Calculated properties

PET-MAD-S 1.6 (machine-learned potential) run on Li2RaGeSe4 (I-42m), (100) surface, 7.0 Å film finished: surface energy γ = 0.40 J m⁻²
GGA-PBEsol run on zinc-blende CSi, Cu_Si defect, substituted fraction x = 1/27 (remark: doubtful) finished: net magnetic moment of the simulation cell (spin only) = 0.182 Bohr magnetons, maximum site-projected spin moment = 0.034 Bohr magnetons